When wurtzite AlN:Mg,Hf (25 cation% Mg, 25 cation% Hf, substituted as whole cation columns along c) (unstrained Al24Mg12Hf12N48 supercell) is calculated with DFT (LDA), the longitudinal sound velocity v_33^D is 6.71 km s⁻¹. When adsorbed H atom on the Al-terminated (100) surface of RuAl carrying 14.9 preadsorbed Al per nm² (simulation cell of 1.07 nm² in the surface plane) is calculated with optB88-vdW//rev-vdW-DF2 (remark: the same calculation in rev-vdW-DF2 missed its lab check on clean surfaces; the layer is metastable), the ΔE_f (vs. H2(g)) is -0.17 eV and the ΔΔE_ads vs. clean surface (positive = weaker binding) is 0.07 eV. When In on Hf's site next to Ta on Hf's site in monoclinic HfO2 in P21/c (charge -1, spin 1/2, about C1 symmetry, nucleus: Hf with 7 O at 2.05 to 2.25 Å, 3.43 Å from the atom with the most spin) is calculated with r2SCAN on HSE06 geometries, the integrated spin magnetization in the atom's Voronoi volume is 0.011 electrons. We ran harmonic transition-state theory on optB88-vdW//rev-vdW-DF2 on the reaction SiH4* + F* → SiH3* + HF* on Si-terminated PtSi(011) (axes b < a < c) precovered with 5.1 F per nm² (simulation cell of 1.58 nm² in the surface plane) (remark: the same calculation in rev-vdW-DF2 missed its lab check on clean surfaces' barriers; the barrier may be too high, as the path starts above the reactants' lowest state) and found that its log₁₀(k_−1/s⁻¹), reverse step, per site with θ = 1 for each reacting adsorbate, T = 300 °C is 0.0. We ran optB88-vdW//rev-vdW-DF2 on AlCl3 adsorbed on Al/Sc-terminated Al3Sc(111) precovered with 5.2 I per nm² (1.16 nm² cell) (remark: the same calculation in rev-vdW-DF2 missed its lab check on clean surfaces; it binds differently on the clean surface) and found that its ΔΔE_ads vs. clean surface (positive = weaker binding) is 0.73 eV. When an O atom (in C8H19O3Ti; bonded to C and Ti; one of 2 alike) of the adsorbed product of the step O-Ti(OtBu)3* + H2O → O-Ti(OH)(OtBu)2* + tBuOH (earlier: Ti(OtBu)4 binds at O-H and loses OtBu as tBuOH) on hydroxylated anatase TiO2(001), with 4.7 terminal OH per nm² (coverage 0.78 per nm²) is calculated with r2SCAN on r2SCAN+rVV10 geometries (remark: the real surface's full reconstruction is left out; the product may have lower forms), the initial-state Bader charge of O (no core hole) is -1.12 e, the Bader charge of O with the core hole (hole charge included) is -0.69 e, the Bader electrons gained by the adsorbate upon core-hole creation (overestimates the charge transfer) is 0.25 and the peak-to-peak variation of the initial-state oxygen 1s shift among like atoms is 0.06 eV. We ran DFT-r2SCAN on an O atom (bonded to 3 Zn; 3.91 Å from the defect) at an O vacancy holding one H (charge +1; as H on metal; the missing O was bonded to 1 Ga and 2 Zn; nearest metals Ga at 1.8 Å, Zn at 1.9 Å, Zn at 2.4 Å, Zn at 3.3 Å and Zn at 3.6 Å) in amorphous Ga-Zn mixed oxide with a molar Ga-to-Zn ratio of 1:5 (remark: not checked against measurements; a learned potential made the glass; without the cell's charged background, about 0.2 eV higher per unit of positive charge; with the core hole its sign may differ) and found that its O 1s binding energy shift in the initial-state approximation, relative to the O mean in the pristine film is -0.48 eV and its initial-state O 1s core-level binding energy shift relative to the same atom in the defect-free structure is 0.03 eV. We ran PBEsol ΔSCF on r2SCAN geometries on F substituting for O paired with Ti substituting for Hf in HZO in Pc, no. 7 (polar orthorhombic phase, Hf and Zr in alternate (001) planes, charge +1, on the O site with 2 Hf at 2.04 to 2.13 Å and 1 Zr at 2.17 Å, atom: Hf with 6 O at 2.09 to 2.21 Å and 1 F at 2.11 Å, 2.1 Å from the defect) (remark: such values missed their lab check, which had only other elements; the frozen core may make Hf's shifts 10 to 20% too large) and found that its Hf 4f XPS chemical shift relative to the defect-free host is 0.37 eV. When Mo substituting for In in bixbyite indium oxide (charge +1, spin 1, on the In site with 6 O at a mean 2.19 Å, about C2 symmetry, nucleus: Mo with 6 O at 2.01 to 2.16 Å, part of the defect and with the most spin) is calculated with DFT-HSE06 (remark: transition-metal guests' couplings missed their lab check; the orbital term is left out, and may be large), the ⁹⁵Mo hyperfine A-tensor eigenvalue with the smallest absolute value is 65.6 MHz, the intermediate-magnitude principal value of the ⁹⁵Mo hyperfine tensor is 89.2 MHz, the ⁹⁵Mo principal hyperfine coupling constant of largest magnitude is 100 MHz and the core-polarization contribution to the isotropic ⁹⁵Mo hyperfine constant is 18.0 MHz. We ran DFT-r2SCAN on interstitial Pd diffusion in c-boron nitride (path: the lowest for long-range travel, charge 0) (remark: not checked against measurements) and found that its migration energy barrier is 2.32 eV, its migration volume (positive if pressure raises the barrier) is -0.7 Å³, its strain derivative of the migration barrier for biaxial strain in the (001) plane (tensile positive), minimum over orientations is -30 meV/%, its highest slope of migration energy vs. tensile biaxial strain in the (001) plane among hop orientations is 58 meV/%, its lower limit over orientations of the slope of hopping barrier versus tensile strain, uniaxial loading along [110] is -45 meV/% and its maximum strain derivative of the migration barrier over orientations, uniaxial stress along [110] (tensile strain positive) is 66 meV/%. We ran r2SCAN+rVV10 on the reaction Ga (second layer) + Si (top layer) → Ga (top layer) + Si (second layer) (direct exchange between the top two layers; the two bonded atoms swap places directly, with no adatom or vacancy to help) on clean Si(001)-2×1, strained by −3.0% in its plane (2.22 nm² cell) (remark: the reference surface relaxed to a lower form) and found that its zero-point correction to the activation barrier is -0.04 eV. When a surface Pt atom (bonded to H and 9 Pt; 0.2 Å above the adsorbate-free surface's top heavy atom) beside reacted HCl (split into Cl (on Pt) and H (on Pt)) on bare (111)-oriented platinum surface (at a coverage of 0.94/nm²) is calculated with r2SCAN+rVV10 (remark: other products may be lower), the Pt–H bond length is 1.54 Å, the Pt-Pt bond length (min) is 2.70 Å and the largest bond length d(Pt–Pt) is 2.89 Å.